Task: estimate the GGA-PBEsol result for TiSi2O6 [#21] (-1% uniaxial strain along [100]).
Answer: strain energy 0.525 meV atom⁻¹ and uniaxial normal stress (compression negative) -1.022 GPa

Task: estimate the PET-OMat-S+D3(BJ) (machine-learned potential) result for MnLu2S4 thiospinel (+0.5% uniaxial strain along [110]).
Answer: strain energy 0.123 meV atom⁻¹ and uniaxial normal stress (compression negative) 0.343 GPa

Q: What does GGA-PBE give for GeSiO4 [#65] (-1% uniaxial strain along [100])?
A: The strain energy is 1.371 meV atom⁻¹ and the uniaxial normal stress (compression negative) is -4.553 GPa.

Q: What does PET-OMat-S (machine-learned potential) give for IrO2 [#136] (-3% uniaxial strain along [001])?
A: The strain energy is 12.63 meV atom⁻¹ and the uniaxial normal stress (compression negative) is -12.36 GPa.

Q: What does MACE-MPA-0 (machine-learned potential) give for Ti5NbHf2Si8 [#25] (+2.4% biaxial strain in the (010) plane)?
A: The strain energy is 6.214 meV atom⁻¹ and the direction-averaged in-plane stress σ_ip (positive for tension) is 2.710 GPa.

Task: estimate the PET-OMat-S (machine-learned potential) result for SiGe [#51] (+1% biaxial strain in the (001) plane, other dimensions held).
Answer: strain energy 2.323 meV atom⁻¹ and direction-averaged in-plane stress σ_ip (positive for tension) 1.667 GPa

Q: What does SevenNet-l3i5 (machine-learned potential) give for MoWN2 [#26] (+3% biaxial strain in the (100) plane)?
A: The strain energy is 36.94 meV atom⁻¹ and the direction-averaged in-plane stress σ_ip (positive for tension) is 19.15 GPa.

Q: What does GGA-PBEsol give for HfNbTi2O8 [Cm] (-0.8% biaxial strain in the (100) plane)?
A: The strain energy is 1.472 meV atom⁻¹ and the direction-averaged in-plane stress σ_ip (positive for tension) is -2.107 GPa.

Q: What does GGA-PBE give for MgGeN2 [#156] (+1.6% uniaxial strain along [0001], other dimensions held)?
A: The strain energy is 2.211 meV atom⁻¹ and the uniaxial normal stress (compression negative) is 4.060 GPa.

Q: What does MACE-MPA-0 (machine-learned potential) give for NbV [Cmmm] (+2.4% biaxial strain in the (010) plane, other dimensions held)?
A: The strain energy is 18.64 meV atom⁻¹ and the direction-averaged in-plane stress σ_ip (positive for tension) is 7.143 GPa.

Q: What does MACE-MPA-0+D3(BJ) (machine-learned potential) give for γ-Si3N4 (+5.4% shear strain between [001] and [110])?
A: The strain energy is 26.36 meV atom⁻¹ and the stress in shear is 18.52 GPa.

Task: estimate the SevenNet-0+D3(BJ) (machine-learned potential) result for PbLi8O6 [#148] (+0.8% uniaxial strain along [0001]).
Answer: strain energy 0.216 meV atom⁻¹ and uniaxial normal stress (compression negative) 0.973 GPa

Q: What does GGA-PBEsol give for GeSiCSn [#31] (+2% uniaxial strain along [001], other dimensions held)?
A: The strain energy is 3.383 meV atom⁻¹ and the uniaxial normal stress (compression negative) is 3.112 GPa.

Q: What does GGA-PBEsol give for Ir5B4 [P63/mmc] (+2% biaxial strain in the (0001) plane) (remark: doubtful)?
A: The strain energy is 8.067 meV atom⁻¹.

Q: What does PET-MAD-S 1.6 (machine-learned potential) give for ZrBa2Si2O8 [#100] (+3% biaxial strain in the (001) plane)?
A: The strain energy is 16.01 meV atom⁻¹ and the direction-averaged in-plane stress σ_ip (positive for tension) is 5.628 GPa.

Q: What does SevenNet-l3i5 (machine-learned potential) give for hexagonal close-packed Li (+1.2% biaxial strain in the (11-20) plane)?
A: The strain energy is 0.075 meV atom⁻¹ and the direction-averaged in-plane stress σ_ip (positive for tension) is 0.100 GPa.

Q: What does r²SCAN give for Hf2SnGeO8 [Immm] (-0.5% biaxial strain in the (100) plane)?
A: The strain energy is 0.704 meV atom⁻¹ and the direction-averaged in-plane stress σ_ip (positive for tension) is -1.954 GPa.

Task: estimate the MACE-MPA-0 (machine-learned potential) result for Zn5Hg3S8 [#156] (+3% biaxial strain in the (0001) plane, other dimensions held).
Answer: strain energy 15.81 meV atom⁻¹ and direction-averaged in-plane stress σ_ip (positive for tension) 3.458 GPa

Task: estimate the PET-MAD-S 1.6 (machine-learned potential) result for TaScLi2 [#25] (+0.75% uniaxial strain along [100]).
Answer: strain energy 0.382 meV atom⁻¹ and uniaxial normal stress (compression negative) 0.866 GPa

Q: What does LDA give for Sb4SeTe5 [#166] (-2.25% biaxial strain in the (001) plane)?
A: The strain energy is 8.072 meV atom⁻¹ and the direction-averaged in-plane stress σ_ip (positive for tension) is -1.857 GPa.

Q: What does PET-MAD-S 1.6 (machine-learned potential) give for TiHf3N4 [#166] (+2.4% biaxial strain in the (10-10) plane)?
A: The strain energy is 16.29 meV atom⁻¹ and the direction-averaged in-plane stress σ_ip (positive for tension) is 9.629 GPa.

Q: What does PET-OMat-S (machine-learned potential) give for Cr3Si-type AlNb3 (+1% biaxial strain in the (110) plane, other dimensions held)?
A: The strain energy is 3.172 meV atom⁻¹ and the direction-averaged in-plane stress σ_ip (positive for tension) is 2.784 GPa.

Task: estimate the PET-OMat-S (machine-learned potential) result for WGeSi2O8 [C2/m] (-0.5% uniaxial strain along [010]).
Answer: strain energy 0.319 meV atom⁻¹ and uniaxial normal stress (compression negative) -2.103 GPa

Q: What does MACE-MPA-0 (machine-learned potential) give for Hf2SrBaO6 [#123] (+1.6% biaxial strain in the (001) plane)?
A: The strain energy is 7.874 meV atom⁻¹ and the direction-averaged in-plane stress σ_ip (positive for tension) is 5.247 GPa.